Computed values

| crystal | symmetry | system | method | remark | result |
|---|---|---|---|---|---|
| Ba1 O6 V2 | C222, #21 | Ti substituting for vanadium (site 1 of 2), 1 out of 6 | r²SCAN | - | computed energy of the lowest unoccupied state relative to the highest occupied state 0.886 eV |
| Cd1 Hg1 S1 Te1 | I2_12_12_1, #24 | neutral Hg monovacancy, 32-atom supercell | GGA-PBEsol | - | computed energy of the lowest unoccupied state relative to the highest occupied state 0.000 eV |
| FrYO2 | P63/mmc | neutral O interstitial, 32-atom cell | RS-DDH | - | computed energy of the lowest unoccupied state relative to the highest occupied state 2.281 eV; total spin moment per cell 2 Bohr magnetons; maximum spin magnetic moment on a single atom 0.951 Bohr magnetons |
| CsVSe3 | C2221 | neutral Cs vacancy, 40-atom cell | r2SCAN+D3(BJ) | - | computed energy of the lowest unoccupied state relative to the highest occupied state 0.000 eV |
| LuAlB2O6 | R-3 | Cl substituting for O, 1 in 24 | PBE0-1/3 | - | computed energy of the lowest unoccupied state relative to the highest occupied state 4.189 eV; total spin moment per cell 1 Bohr magnetons; maximum spin magnetic moment on a single atom 0.180 Bohr magnetons |
| Al1 Ga1 P2 | P3m1, #156 | Pb substituting for Al (site 3 of 4), 1 out of 16 | B3PW91 | - | computed energy of the lowest unoccupied state relative to the highest occupied state 0.000 eV |
| Cr2 O7 Si2 | C2/m, #12 | neutral Si monovacancy, 33-atom supercell | r2SCAN+rVV10 | not the ground state | computed energy of the lowest unoccupied state relative to the highest occupied state 0.095 eV |
| Sn4GeS4Se6 | P3m1 | Bi substituting for Sn (site 2 of 4), 1 in 12 | r2SCAN+D3(BJ) | - | computed energy of the lowest unoccupied state relative to the highest occupied state 0.000 eV |